Computed values

SrCaAs2 in P-62m, electrons by HSE06 with spin–orbit coupling => Seebeck coefficient at 900 K (doping 1e+18 per cm³) -303 μV/K, Seebeck coefficient at 900 K (doping 1e+19 per cm³) -433 μV/K, Seebeck coefficient at 900 K (doping 1e+20 per cm³) -281 μV/K, Seebeck coefficient at 900 K (doping 1e+21 per cm³) -89 μV/K